With r2SCAN, we obtain for a neutral titanium-site vacancy (VTi) in Ca₃PbTi₄O₁₂ (calcium lead titanium oxide) (Pm) (in the titanium-rich limit) a defect formation enthalpy ΔHf of 12.10 eV.
With r2SCAN, we obtain for a neutral C vacancy in VCr2C2 (Cmcm) (C-rich) a defect formation enthalpy ΔHf of 1.01 eV.